Simulation summary

compound, system, method, interatomic distance R(Rh-F) for the bond cleaved during the reaction [angstrom], Rh-F MBO (bond broken on reaction), interatomic distance R(Ga-C) for the bond cleaved during the reaction [angstrom], Ga-C MBO (bond broken on reaction), Rh–C distance (bond formed in the reaction) [angstrom], MBO(Rh–C) for the bond formed during the reaction
the reactant complex of the gas-phase ligand exchange RhF6 + Ga(CH3)3 → Rh(CH3)F5 + Ga(CH3)2F, quartet, ωB97X-D3(BJ), 1.96, 0.50, 1.94, 1.14, 4.08, 0.00